First-principles data

1. cubic GaAs (110)/cubic KCl (100): r²SCAN+rVV10 work of separation 0.20 J/m², shortest distance across 2.43 Å, interface dipole 1.09 eV
2. cubic MgS (100)/tetragonal ZnGa2Te4 (100): r²SCAN+rVV10 work of separation 0.16 J/m², shortest distance across 3.33 Å, interface dipole -0.07 eV
3. P41212 TeO2(100) on P21/c La2SiO5(10-1): r²SCAN+rVV10 work of separation 0.76 J/m², shortest distance across 2.14 Å, interface dipole -0.18 eV
4. TaN (10-10) [P-6m2]/orthorhombic CrSBr (001): r²SCAN+rVV10 (remark: this method failed a lab check: work of separation) work of separation 0.30 J/m²
5. P-31m CdAs2O6(10-11) on F-43m ZnSe(110): r²SCAN+rVV10 work of separation 0.41 J/m², shortest distance across 2.00 Å, interface dipole 0.51 eV
6. monoclinic NbSb2 (20-1)/trigonal BaMg2Sb2 (10-11): r²SCAN+rVV10 (remark: this method failed a lab check: work of separation) work of separation 0.64 J/m²
7. hexagonal CdSe (10-10)/orthorhombic Te2SO7 (010): r²SCAN+rVV10 work of separation 0.13 J/m², shortest distance across 3.13 Å, interface dipole 0.20 eV
8. rhombohedral LiPb (01-12)/B2 VTc (110): r²SCAN+rVV10 work of separation 2.50 J/m², shortest distance across 2.78 Å, contact potential -1.06 eV
9. P6/mmm ScB2(10-11) on P6/mmm YSi2(10-10): r²SCAN+rVV10 work of separation 2.64 J/m², shortest distance across 1.99 Å, contact potential -0.79 eV
10. Cc Cu2SiSe3(010) on F-43m BP(110): r²SCAN+rVV10 work of separation 1.37 J/m², shortest distance across 2.03 Å, interface dipole -0.35 eV
11. F-43m ZnTe(110) on F-43m InAs(110): r²SCAN+rVV10 work of separation 1.11 J/m², shortest distance across 2.42 Å, interface dipole 0.09 eV
12. tetragonal ZnP2 (001)/tetragonal AlInP2 (001) [zincblende (100)]: r²SCAN+rVV10 work of separation 0.57 J/m², shortest distance across 2.46 Å, interface dipole 0.03 eV